cubic Pb2Sr6SO (space group Fm-3m, No. 225) by DFT (PBEsol) (remark: doubtful: the cell and its end members may not have kept one structure) -> mixing energy relative to Sr3PbO and Sr3PbS in the Pm-3m structure -3.533 meV atom⁻¹